Calculated properties

When the copper gallium oxide CuGaO2 in #33 ([001] axis strained by -2.4%, remaining dimensions unchanged) is calculated with r2SCAN, the onset of strong absorption (10 per μm) is 2.256 eV, the reflectance at 589 nm is 15.86 %, the refractive index at 589 nm is 2.219, the extinction coefficient at 589 nm is 0.433, the refractive index at 193 nm is 1.905 and the extinction coefficient at 193 nm is 0.672.
When AlInIr2Mg2Ti2 in #115 (-1% (001) biaxial strain) is calculated with LAK, the onset of strong absorption (10 per μm) is 1.579 eV, the reflectance at 589 nm is 56.62 %, the refractive index at 589 nm is 5.837, the extinction coefficient at 589 nm is 2.659, the refractive index at 193 nm is 1.465 and the extinction coefficient at 193 nm is 2.473.
When the cesium lead zinc sulfide Cs2PbZn2S4 in #12 (biaxially strained by +1.6% in the (001) plane, cell otherwise fixed) is calculated with HSE06, the onset of strong absorption (10 per μm) is 3.714 eV, the reflectance at 589 nm is 17.02 %, the refractive index at 589 nm is 2.405, the extinction coefficient at 589 nm is 0.000, the refractive index at 193 nm is 1.774 and the extinction coefficient at 193 nm is 1.408.
When Cd2Zn2SeTe3 in P-4m2 is calculated with PBEsol0, the onset of strong absorption (10 per μm) is 3.280 eV, the reflectance at 589 nm is 21.93 %, the refractive index at 589 nm is 2.761, the extinction coefficient at 589 nm is 0.002, the refractive index at 193 nm is 2.096 and the extinction coefficient at 193 nm is 2.352.
When Al2AsGe2PSr4 in #6 is calculated with r2SCAN, the onset of strong absorption (10 per μm) is 1.160 eV, the refractive index at 193 nm is 1.306 and the extinction coefficient at 193 nm is 1.778.
We ran SCAN+rVV10 on CCuNO in #186 and found that its onset of strong absorption (10 per μm) is 3.388 eV, its reflectance at 589 nm is 13.54 %, its refractive index at 589 nm is 2.164, its extinction coefficient at 589 nm is 0.002, its refractive index at 193 nm is 1.782 and its extinction coefficient at 193 nm is 0.981.
When Ni2In-type CaH2 (initially P63/mmc) is calculated with PBEsol, the onset of strong absorption (10 per μm) is 2.244 eV, the reflectance at 589 nm is 24.97 %, the refractive index at 589 nm is 2.982, the extinction coefficient at 589 nm is 0.202, the refractive index at 193 nm is 1.267 and the extinction coefficient at 193 nm is 1.498.
We ran HSE06+D3(BJ) on ScHSSe in Cmc21 (+3% biaxial strain in the (010) plane, other dimensions held) and found that its onset of strong absorption (10 per μm) is 3.180 eV, its reflectance at 589 nm is 17.45 %, its refractive index at 589 nm is 2.435, its extinction coefficient at 589 nm is 0.000, its refractive index at 193 nm is 1.658 and its extinction coefficient at 193 nm is 1.360.
When ordered Sn0.75Ge0.25O2 in #71 (-1.6% (001) biaxial strain) is calculated with HSE06, the onset of strong absorption (10 per μm) is 5.486 eV, the reflectance at 589 nm is 9.143 %, the refractive index at 589 nm is 1.867, the extinction coefficient at 589 nm is 0.000, the refractive index at 193 nm is 2.071 and the extinction coefficient at 193 nm is 0.220.
When the bismuth lanthanum indium oxide Bi2LaInO6 in #146 is calculated with r²SCAN+rVV10, the onset of strong absorption (10 per μm) is 3.670 eV, the reflectance at 589 nm is 16.84 %, the refractive index at 589 nm is 2.392, the extinction coefficient at 589 nm is 0.000, the refractive index at 193 nm is 2.111 and the extinction coefficient at 193 nm is 1.335.
We ran HSE06 on AgInS2 in Pna21 and found that its onset of strong absorption (10 per μm) is 3.053 eV, its refractive index at 193 nm is 2.605 and its extinction coefficient at 193 nm is 1.447. Experiment gives AgInS2 (chalcopyrite, I-42d) a refractive index of 2.5.
When ordered Al0.5Ga0.5N in #164 is calculated with M05, the onset of strong absorption (10 per μm) is 6.338 eV, the reflectance at 589 nm is 15.06 %, the refractive index at 589 nm is 2.269, the extinction coefficient at 589 nm is 0.000, the refractive index at 193 nm is 2.892 and the extinction coefficient at 193 nm is 0.171.
We ran r2SCAN on the strontium nitride SrN6 in #11 (+1% [100] uniaxial strain) and found that its onset of strong absorption (10 per μm) is 4.754 eV, its reflectance at 589 nm is 11.65 %, its refractive index at 589 nm is 2.037, its extinction coefficient at 589 nm is 0.000, its refractive index at 193 nm is 1.055 and its extinction coefficient at 193 nm is 2.540.
When Ca3ZnO4 in Amm2 is calculated with evGW0@r²SCAN, the onset of strong absorption (10 per μm) is 5.204 eV, the reflectance at 589 nm is 7.349 %, the refractive index at 589 nm is 1.744, the extinction coefficient at 589 nm is 0.000, the refractive index at 193 nm is 1.895 and the extinction coefficient at 193 nm is 0.269.
We ran rVV10 on Kr in #225 (under an applied pressure of 8 GPa) and found that its onset of strong absorption (10 per μm) is 8.373 eV, its reflectance at 589 nm is 7.379 %, its refractive index at 589 nm is 1.746, its extinction coefficient at 589 nm is 0.000, its refractive index at 193 nm is 1.968 and its extinction coefficient at 193 nm is 0.000. When Kr (solid, Fm-3m) at ambient pressure is measured, the refractive index is 1.367 (at 589 nm, 67 K).
We ran B1WC on O3Sb2 in #186 (under an applied pressure of 12 GPa) and found that its onset of strong absorption (10 per μm) is 2.937 eV, its reflectance at 589 nm is 26.00 %, its refractive index at 589 nm is 3.073, its extinction coefficient at 589 nm is 0.150, its refractive index at 193 nm is 2.683 and its extinction coefficient at 193 nm is 1.757. As measured, O3Sb2 (valentinite) at ambient pressure has a refractive index of 2.35 (at 589 nm, orthorhombic).
When O2Se in #26 (+0.75% (100) biaxial strain) is calculated with TASK, the onset of strong absorption (10 per μm) is 5.125 eV, the reflectance at 589 nm is 10.03 %, the refractive index at 589 nm is 1.927, the extinction coefficient at 589 nm is 0.000, the refractive index at 193 nm is 2.171 and the extinction coefficient at 193 nm is 1.036. As measured, unstrained O2Se (P42/mbc) has a refractive index of 1.76 (at 589 nm).
We ran HSE06 on MgGeP2 in I-42d (+3% biaxial strain in the (001) plane) and found that its onset of strong absorption (10 per μm) is 2.970 eV, its reflectance at 589 nm is 26.22 %, its refractive index at 589 nm is 3.099, its extinction coefficient at 589 nm is 0.000, its refractive index at 193 nm is 2.080 and its extinction coefficient at 193 nm is 2.556.
We ran HSE06 on As3In5S3 in #25 and found that its onset of strong absorption (10 per μm) is 2.463 eV, its reflectance at 589 nm is 26.84 %, its refractive index at 589 nm is 3.117, its extinction coefficient at 589 nm is 0.304, its refractive index at 193 nm is 1.746 and its extinction coefficient at 193 nm is 2.027.
When the rubidium potassium niobium oxide Rb2KNb3O9 in #156 is calculated with mBJ, the onset of strong absorption (10 per μm) is 4.286 eV, the reflectance at 589 nm is 14.19 %, the refractive index at 589 nm is 2.209, the extinction coefficient at 589 nm is 0.000, the refractive index at 193 nm is 1.054 and the extinction coefficient at 193 nm is 0.880.
When GeO3Ti in #99 is calculated with PBEsol, the onset of strong absorption (10 per μm) is 2.788 eV, the reflectance at 589 nm is 23.42 %, the refractive index at 589 nm is 2.876, the extinction coefficient at 589 nm is 0.000, the refractive index at 193 nm is 2.720 and the extinction coefficient at 193 nm is 2.163.
We ran mBEEF on gamma-GeTe in Pnma (at 2 GPa) (remark: doubtful: so small a gap may close between the k-points) and found that its onset of strong absorption (10 per μm) is 0.400 eV, its reflectance at 589 nm is 80.62 %, its refractive index at 589 nm is 2.896, its extinction coefficient at 589 nm is 6.678, its refractive index at 193 nm is 1.877 and its extinction coefficient at 193 nm is 1.725. When GeTe (R3m) at ambient pressure is measured, the refractive index is 6.
We ran r²SCAN+D3(BJ) on C2N2O in #64 and found that its onset of strong absorption (10 per μm) is 6.758 eV, its reflectance at 589 nm is 5.388 %, its refractive index at 589 nm is 1.605, its extinction coefficient at 589 nm is 0.000, its refractive index at 193 nm is 2.099 and its extinction coefficient at 193 nm is 0.079.
We ran DD-RSH-CAM on AgRbK2Cl4 in P2/m and found that its onset of strong absorption (10 per μm) is 8.538 eV, its reflectance at 589 nm is 4.408 %, its refractive index at 589 nm is 1.532, its extinction coefficient at 589 nm is 0.000, its refractive index at 193 nm is 1.658 and its extinction coefficient at 193 nm is 0.000.